{"formula": "calcium fluoride (CaF2)", "sg": "Fm-3m", "case": "La_Ca–F_i center, energetically preferred configuration in each charge state", "xc": "DFT-r2SCAN", "remark": "not checked against measurements", "algebraically smallest eigenvalue of Pij, the elastic dipole tensor, in the 0 charge state (positive if the crystal expands) [eV]": 7.3, "P2 (q = 0), elastic dipole tensor eigenvalue with P1 ≤ P2 ≤ P3 (positive for expansion) [eV]": 8.4, "largest principal value of the elastic dipole tensor in charge state 0 (positive for lattice expansion) [eV]": 8.4}